compound, symmetry, system, functional, remark, mean transverse normal strain [%]
tetragonal AlIr6Zr, P4/mmm, [001] axis strained uniaxially by +1%, DFT-r2SCAN, -, -0.379
rhombohedral ZnCN2, R-3m, [1-100] axis strained uniaxially by +2%, r²SCAN+rVV10, -, -0.476
Hf3NbC2Si2, P3m1, +4.5% uniaxial strain along [1-100], DFT-r2SCAN, -, -1.284
tetragonal HfTi3CN3, P4/mmm, [110] axis strained uniaxially by +1.5%, DFT-r2SCAN, -, -0.335
trigonal MoTiS2Se2, P3m1, [11-20] axis strained uniaxially by -1.5%, r²SCAN+D3(BJ), -, 0.334
rhombohedral RuFeK2O6, R3m, [0001] axis strained uniaxially by -1.5%, DFT-r2SCAN, -, 0.133
rhombohedral ordered Mg0.25Hg0.75S, R3m, [1-100] axis strained uniaxially by +2%, DFT-HSE06, -, -0.706
CdHg3S4, R3m, +1.2% uniaxial strain along [11-20], DFT-r2SCAN, -, -0.470
trigonal MoNbSe4, P-3m1, [11-20] axis strained uniaxially by -3%, r²SCAN+D3(BJ), -, 0.614
triclinic Pb2AgCu3Te6, P1, [001] axis strained uniaxially by +3%, DFT-r2SCAN, -, -1.049
rhombohedral HgCd4Se2Te3, R3m, [11-20] axis strained uniaxially by +2.4%, DFT-HSE06, -, -0.798
rhombohedral FeLa2LiO6, R-3, [0001] axis strained uniaxially by +1.5%, DFT-HSE06, not the ground state, -0.399
tetragonal Cu4Al3, I4/mmm, [001] axis strained uniaxially by -1%, DFT-r2SCAN, -, 0.410
hexagonal Mn6BGe2, P-62m, [11-20] axis strained uniaxially by +1.5%, DFT-r2SCAN, -, -0.378
rhombohedral Al2Co2Ti, R3m, [0001] axis strained uniaxially by -3%, DFT-PBEsol, -, 1.190
tetragonal BiSc4S3, I4/mmm, [110] axis strained uniaxially by -1%, DFT-r2SCAN, -, 0.300